Computed values

Calculations on an O atom (of a hydroxyl; neighbours Zn at 2.08 Å (which has 4 O), In at 2.22 Å (6 O), In at 2.25 Å (6 O); H at 0.971 Å; 0.97 Å from the defect) at interstitial H (charge +1; as a hydroxyl; nearest metals In at 2.7 Å, Zn at 2.8 Å, In at 2.8 Å, In at 3.1 Å and In at 3.1 Å) in amorphous phase of InGaZnO4 (270 K/ps quench) (1 eV broadening, energy scale calibrated to ZnO's measured peak) with LAK with a full core hole on r2SCAN geometries (remark: not checked against measurements; a learned potential made the glass; includes a lasting rearrangement of the glass) yield a maximum cross-section σ_max of the 1st of 2 O K-edge absorption peaks of 1.24 Mb and an absolute height of the 2nd of 2 peaks in the oxygen K-edge absorption spectrum of 1.12 Mb. Calculations on an O atom (neighbours Ga at 1.92 Å (which has 4 O), Ga at 2.09 Å (5 O), In at 2.25 Å (6 O), In at 2.28 Å (6 O)) in a-InGaO (In:Ga = 1:1) (defect-free, quenched sample 1, 1 eV broadening, energy scale calibrated to ZnO's measured peak) with LAK with a full core hole on r2SCAN geometries (remark: not checked against measurements; a learned potential made the glass) yield a maximum cross-section σ_max of the 1st of 3 O K-edge absorption peaks of 1.23 Mb, an absolute height of the 2nd of 3 peaks in the oxygen K-edge absorption spectrum of 0.93 Mb and an oxygen K-edge X-ray absorption cross section at peak 3 of 3 of 0.96 Mb. With LAK with a full core hole on r2SCAN geometries, we obtain for an O atom (neighbours Ga at 1.83 Å (which has 4 O), Ga at 1.92 Å (5 O), Ga at 1.99 Å (3 O); 3.23 Å from the defect) at an O vacancy (charge 0; the missing O was bonded to 3 Ga; nearest metals Ga at 1.6 Å, Ga at 1.6 Å, Ga at 3.0 Å, Ga at 3.1 Å and Ga at 3.8 Å) in a-Ga2O3 (1 eV broadening, energy scale calibrated to ZnO's measured peak) (remark: not checked against measurements; a learned potential made the glass) a maximum cross-section σ_max of the 1st of 3 O K-edge absorption peaks of 1.23 Mb, an absolute height of the 2nd of 3 peaks in the oxygen K-edge absorption spectrum of 1.19 Mb and an oxygen K-edge X-ray absorption cross section at peak 3 of 3 of 0.40 Mb. With r2SCAN with a full core hole, we obtain for an O atom (neighbours Ga at 1.81 Å (which has 4 O), In at 2.11 Å (5 O), In at 2.34 Å (5 O); 2.06 Å from the defect) at an O vacancy (charge +2; the missing O was bonded to 1 In, 1 Ga and 1 Zn; nearest metals Zn at 1.7 Å, Ga at 2.0 Å, In at 2.3 Å, Ga at 2.6 Å and Ga at 2.8 Å) in amorphous In-Ga-Zn-O (In:Ga:Zn = 1:3:2) (1 eV broadening, energy scale calibrated to ZnO's measured peak) (remark: not checked against measurements; a learned potential made the glass) a maximum cross-section σ_max of the 1st of 3 O K-edge absorption peaks of 1.07 Mb, an absolute height of the 2nd of 3 peaks in the oxygen K-edge absorption spectrum of 0.78 Mb and an oxygen K-edge X-ray absorption cross section at peak 3 of 3 of 0.39 Mb. Calculations on an O atom (of a hydroxyl; neighbours In at 2.17 Å (which has 6 O), In at 2.35 Å (6 O); H at 0.995 Å; 0.99 Å from the defect) at interstitial H (charge +1; as a hydroxyl; nearest metals In at 2.4 Å, In at 2.4 Å, In at 2.8 Å, In at 2.9 Å and In at 3.3 Å) in a-In2O3 (1 eV broadening, energy scale calibrated to ZnO's measured peak) with r2SCAN with half a core hole (remark: not checked against measurements; a learned potential made the glass) yield a maximum cross-section σ_max of the 1st of 5 O K-edge absorption peaks of 0.83 Mb, an absolute height of the 2nd of 5 peaks in the oxygen K-edge absorption spectrum of 0.75 Mb, an oxygen K-edge X-ray absorption cross section at peak 3 of 5 of 1.12 Mb, an O K-edge XAS intensity at the top of peak 4 of 5 (as a cross section) of 1.07 Mb and an O K-edge XAS intensity at the top of peak 5 of 5 (as a cross section) of 0.50 Mb. With r2SCAN with half a core hole, we obtain for an O atom (neighbours In at 2.06 Å (which has 5 O), In at 2.16 Å (6 O), In at 2.19 Å (6 O), In at 2.32 Å (6 O)) in amorphous In-Ga oxide (In:Ga = 3:1) (defect-free, quenched sample 2, 1 eV broadening, energy scale calibrated to ZnO's measured peak) (remark: not checked against measurements; a learned potential made the glass) a maximum cross-section σ_max of the 1st of 3 O K-edge absorption peaks of 1.21 Mb, an absolute height of the 2nd of 3 peaks in the oxygen K-edge absorption spectrum of 0.86 Mb and an oxygen K-edge X-ray absorption cross section at peak 3 of 3 of 0.77 Mb. With r2SCAN with half a core hole, we obtain for an O atom (neighbours In at 2.07 Å (which has 5 O), In at 2.12 Å (6 O), In at 2.14 Å (6 O)) in amorphous In-Ga-Zn oxide (In:Ga:Zn = 4:2:3) (defect-free, quenched sample 3, 1 eV broadening, energy scale calibrated to ZnO's measured peak) (remark: not checked against measurements; a learned potential made the glass) a maximum cross-section σ_max of the 1st of 3 O K-edge absorption peaks of 1.04 Mb, an absolute height of the 2nd of 3 peaks in the oxygen K-edge absorption spectrum of 0.71 Mb and an oxygen K-edge X-ray absorption cross section at peak 3 of 3 of 0.72 Mb. Calculations on an O atom (neighbours Ga at 2.00 Å (which has 5 O), Zn at 2.10 Å (5 O), In at 2.11 Å (5 O), In at 2.12 Å (5 O)) in amorphous In-Ga-Zn-O (In:Ga:Zn = 1:2:1) (defect-free, quenched sample 2, 1 eV broadening, energy scale calibrated to ZnO's measured peak) with LAK with a full core hole on r2SCAN geometries (remark: not checked against measurements; a learned potential made the glass) yield a maximum cross-section σ_max of the 1st of 4 O K-edge absorption peaks of 0.79 Mb, an absolute height of the 2nd of 4 peaks in the oxygen K-edge absorption spectrum of 0.84 Mb, an oxygen K-edge X-ray absorption cross section at peak 3 of 4 of 0.65 Mb and an O K-edge XAS intensity at the top of peak 4 of 4 (as a cross section) of 0.45 Mb.